First-principles data

HSE run on a Ge dangling bond (backed by two Si and one Ge) with N in place of the Ge near the interface of SiO2 on relaxed Si0.25Ge0.75(001), 0.9 Å into the Si0.25Ge0.75 from interface 1 (remark: one site in one model; this method missed its lab check) finished: isotropic HFCC (73Ge) of the atom with the largest spin population, charge state -1 = -249.2 MHz